DFT results

r²SCAN+rVV10 gives a nickel atom occupying a tungsten lattice site (NiW) in 2H-WSe2 a shortest Ni–Se bond length, q = +1 of 2.32 Å and a nickel displacement from the lattice site in the +1 charge state of 0.57 Å.